Calculated properties

DFT (PBEsol) gives Al1 Co1 La2 O6 (R-3, rhombohedral) an elastic constant C13 of 127.7 GPa, an elastic constant C33 of 365.9 GPa, an elastic constant C44 of 91.79 GPa, a Poisson's ratio (Hill average) of 0.363, a longitudinal speed of sound in a polycrystal of 6.254 km/s and a transverse speed of sound in a polycrystal of 2.902 km/s. r2SCAN meta-GGA predicts that a neutral P monovacancy (6-fold site) in WP2 (tungsten diphosphide) (C2/m, monoclinic) (36-atom supercell) has a mean outward shift of the defect site's first shell of neighbours of -0.009 Å and a largest shift of a host atom of 0.119 Å.